Compound & System & Functional & Remark & Result \\
\hline
surface step CH$_{2}$CHCHCO* + O* → CHCHCHCO* + OH* on the (0001) face of ruthenium & - & r²SCAN+rVV10//rev-vdW-DF2 & the same calculation in rev-vdW-DF2 missed its lab check & activation barrier from the separately adsorbed reactants 1.71 eV \\
bcc Mo(100) with one adsorbed Si atom per cell & 159 Å² surface cell & DFT (r2SCAN) & not checked against measurements; the bare face reconstructs in this cell & fraction of reflected electrons that keep their in-plane wavevector 0.72; fraction of electrons reflected into another band 0.42 \\
a-InGaZnO$_{4}$ (cooling rate 270 K/ps) & O atom (bonded to 1 In and 2 Ga; 2.99 Å from the defect) at an O vacancy (charge 0; the missing O was bonded to 1 In, 2 Ga and 1 Zn; nearest metals In at 1.2 Å, Ga at 1.7 Å, Ga at 2.3 Å, Zn at 2.6 Å and In at 3.6 Å) & DFT (r2SCAN) & such values missed their lab check; a learned potential made the glass & quadrupole coupling C_Q of ¹⁷O 4.78 MHz; field-gradient asymmetry η 0.41 \\
(100)-oriented TiO$_{2}$/SnO$_{2}$ superlattice in the rutile structure & layers 5 and 1 cation planes thick, unstressed P2 cell, in the ideal rutile frame & DFT-PBEsol & not checked against measurements; the rutile cell can't hold a distortion that may lower it; functionals disagree on whether it's polar; the cell is polar, so this may be a frozen ferroelectric's response; undoped rutile TiO2 comes out much too soft & ionic polarization from formal charges 13.6 μC/cm² \\
α-cristobalite SiO$_{2}$(101) with 4.9 Q³ silanols/nm² & C atom (in C16H41N4Nb; bonded to N and 3 C) of reacted Nb(NtBu)(NEt2)3 (turned into C16H41N4Nb (with H2 from the slab, on O)), adsorbed at a surface density of 0.61 × 10¹⁴ per cm² & PBEsol ΔSCF on r²SCAN+rVV10 geometries & not checked against measurements; other products may be lower & core-level C 1s binding-energy shift (relative to C bonded to N and 3 C in gaseous Nb(NtBu)(NEt2)3) 0.71 eV \\
amorphous-phase Ta$_{2}$O$_{5}$ & one He atom, guest in the most stable position of one cell, its centre 2.55 Å from the nearest atom of the empty glass, nearest guest–host pair He–O at 2.59 Å & r²SCAN+rVV10 & not checked against measurements; a learned potential made the glass & solution energy (from the free gas, negative if bound) 0.00 eV; zero-point correction to the solution energy 0.03 eV \\
CClI⁺ → I⁺ + CCl in the gas phase & - & ωB97M-V//ωB97X-D3(BJ) & not checked against measurements & dissociation energy at 0 K 3.56 eV \\
Pca2₁ ZrO$_{2}$ with 18.8% Tm on cation sites, compensated by vacancies on 4.69% of O sites & zero stress, single Zr$_{26}$Tm$_{6}$O$_{61}$ SQS, single domain, axis 1 ∥ long axis, axis 3 ∥ P (fluorite reference) & DFT-PBEsol & not checked against measurements; the polar phase is strongly distorted & piezoelectric constant e31 0.84 C/m²; piezoelectric constant e32 -0.60 C/m²; piezoelectric constant e15 0.24 C/m²; piezoelectric constant e24 0.58 C/m² \\